First-principles data

## Pt4GaSn(101) surface (space group P4/mmm, #123), 13.7 Å film
HSE03 results
computed electronic band gap: 0.00 eV

## MgAl6HfN8 (space group C2/m, #12), substitutional S impurity at the N site (site 2 of 4), 1 in 16
DFT-PBEsol results
computed widest band gap in the vicinity of the Fermi level: 1.295 eV
computed energy of the lowest unoccupied state relative to the highest occupied state: 0.000 eV

## Cd4Hg2S5Se (space group P3m1, #156), substitutional Bi impurity at the Hg site (next to 1 S and 3 Se), 1 in 6
DFT-PBEsol results
remark: doubtful: the moment doesn't fit the electron count, so bands are partly filled on this k-mesh
total magnetization of the cell: 0.519 Bohr magnetons
max. atomic spin moment ms: 0.026 Bohr magnetons

## Pb4Se3Te (space group Imm2), In substituting for Pb (site 2 of 3), 1 in 16
DFT (r2SCAN) results
remark: doubtful: this method may have relaxed the cell to another structure than the given one
ΔE_sub: 0.47 eV

## beta-Ge3N4, substitutional Re impurity at the Ge site, 1 in 18
M11 results
remark: doubtful
computed widest band gap in the vicinity of the Fermi level: 7.073 eV

## CdHg2Zn2Se5(100) surface (space group I-4m2, #119), 4.2 Å film
hybrid DFT (HSE06) results
mean nearest-neighbor separation: 2.482 Å
distance between the top and bottom atomic planes of the slab: 2.733 Å
shortest interatomic distance d_min: 2.378 Å

## As (space group Imma, #74)
rev-vdW-DF2 results
DOS near EF (about ±0.4 eV): 0.117 states/eV per atom

## Rh2AgZn3 (space group Cmmm, #65), neutral Ag on the Zn site (14-fold site), 24-atom cell
DFT (LDA) results
DOS near EF (about ±0.4 eV): 0.265 states/eV per atom

## Y2PdCuAl4 (space group Amm2, #38)
PET-OMAD-S (machine-learned potential) results
remark: without LO-TO splitting
highest-frequency Γ mode without LO–TO splitting: 356 cm-1

## Ga3AlP4 (space group I2_12_12_1, #24), neutral P-site vacancy (next to 4 Ga), 32-atom cell
hybrid DFT (HSE06) results
computed energy of the lowest unoccupied state relative to the highest occupied state: 0.000 eV
max. atomic spin moment ms: 0.095 Bohr magnetons

## Cd3Zn2Se2Te3(100) surface (space group Imm2, #44), 6.5 Å film
hybrid DFT (HSE06) results
E_vac − E_CBM: 3.61 eV

## CaPtIn5 (space group P4/mmm), Cd substituting for In (11-fold site), 1 in 20
MACE-MPA-0 (machine-learned potential) results
ΔE_sub: 0.08 eV